First-principles data

Crystal & System & Functional & Remark & Quadrupole coupling C_Q of ¹⁷O [MHz] \\
\hline
InGaZnO$_{4}$ (amorphous, quench rate = 3 K/ps) & O atom (bonded to 2 In and 2 Ga; 3.59 Å from the defect) at interstitial H (charge -1; as H on metal; nearest metals Ga at 1.7 Å, Zn at 1.9 Å, Ga at 2.4 Å, Ga at 2.6 Å and Ga at 3.2 Å) & LAK on r²SCAN geometries & such values missed their lab check; a learned potential made the glass; usually not the lowest form at this charge & -3.56 \\